According to r²SCAN-L, ordered TaW₀.₂₅Mo₀.₇₅ [Fmmm] (remark: doubtful: it includes the strain energy of another functional's geometry) has an E_f of -0.16 eV/atom. At the PBEsol level, Zn₃PbSSe₃ [P3m1] shows an E_f of -0.54 eV/atom. According to r2SCAN, Au₂SiSe₃ [Cmc2₁] has an E_f of -0.25 eV/atom. At the RPA@PBEsol level, AgFeSc₂ [P4/mmm] (remark: doubtful: it includes the strain energy of another functional's geometry) shows an E_f of -0.18 eV/atom.